DFT results

According to r2SCAN+rVV10, the (100) surface of Gd3CI3 (space group P21/m) (ending in 2 I over Gd, from the bulk band edges) has an electron affinity of 3.09 eV. According to r2SCAN+rVV10, PbSe2(110) surface (space group Pa-3) (top layer PbSe2 (out of Pb2Se2), then Se, from the bulk band edges) has an electron affinity of 3.66 eV. According to HSE06 hybrid DFT, the (110) surface of HfTi2Pd4Sb4 (space group I-42m) (ending in HfPd2Sb2 over Pd, from the bulk band edges) has an electron affinity of 3.92 eV. At the r2SCAN+rVV10 level, the (101) surface of BaMnBiF (space group P4/nmm) (ending in Ba over MnF, from the bulk band edges) shows an electron affinity of 1.68 eV.